Computed values

[mBEEF] TaPt2Si3, (010)-cut slab, thickness ≈ 9 Å, indices referred to the ordered cell, Hf substituted for the outermost Ta: E_vac − EF = 3.96 eV
[LDA] Fe2Co3Pt4 [C2/m], (001) surface, 22.5 Å film: magnetic moment per atom = 1.37 μB per atom
[HSE06] Pd2CuAl4 [#123], gallium-on-aluminum substitution, substituted fraction x = 1/16 (remark: doubtful: it includes the strain energy of another functional's geometry): ΔE_sub = 0.37 eV
[GGA-PBEsol] YNiGe [#62], neutral boron interstitial, 24-atom host supercell, chemical potentials taken from the elemental phases: E_form = 1.05 eV
[GGA-PBEsol] ZrIn7S8 [Cm], close pair (remark: doubtful: the reference from which the result counts may be unsound): pair association energy (negative favors association) = 0.407 eV
[HSE06] TaMo3Se6Te2 [#187], indium-on-molybdenum substitution (site 2 of 2), dopant: In, 16.7%: mean density of states in a window of roughly ±0.4 eV centred on EF = 0.281 states/eV per atom
[r²SCAN] Al3P2As [#36], cadmium-on-aluminum substitution (site 2 of 3), substituted fraction x = 1/36: a = 3.896 Å, b = 20.44 Å, c lattice constant = 6.455 Å, ⟨d⟩ from the doped site to its 4 NNs = 2.570 Å, per-atom volume change ΔV/V0 = 0.527 %
[LDA (VWN)] ordered Hg0.6Zn0.4Se [#8]: calculated highest occupied to lowest unoccupied eigenvalue gap = 0.065 eV
[r²SCAN] TiIn2 [Cmmm]: mean atomic volume = 20.2 Å³/atom
[HSE12] Rb2NiSb2, (100) film, about 7 Å thick (on the ordered crystal's own axes), with As for the outermost Sb: IP = 2.63 eV
[r²SCAN] Hf4Cu4Ge2Si2Bi3Sb [Fmm2]: mean density of states in a window of roughly ±0.4 eV centred on EF = 0.255 states/eV per atom, ΔE_mix vs. P-4m2 Hf2Cu2GeSiSb2 and P-4m2 Hf2Cu2GeSiBi2 = 1.979 meV atom⁻¹
[GGA-PBEsol] CuSO4 [P-42c]: calculated energy band gap = 0.00 eV